Calculations on F on the O site (3-fold site) in NBT (#12) (1/18 substitution) with PBE (remark: doubtful) yield a largest atomic spin magnetic moment of 0.113 μ_B.